MoYSr3O6 (R-3c) | r2SCAN | formation energy from the elements -2.94 eV atom⁻¹
La3Hf2N5 (I4/mmm) | r2SCAN | modulus of rigidity (G) 47 GPa | Young's modulus 127 GPa
Ba3Mn3O7 (Cc) | r2SCAN | crystallographic density Dx 5.77 g/cm^3 | cohesive energy 5.25 eV atom⁻¹
Sr2TeO5 (Pna21) | r2SCAN | crystallographic density Dx 5.68 g/cm^3 | energy relative to competing phases 8 meV atom⁻¹ | cohesive energy 4.83 eV atom⁻¹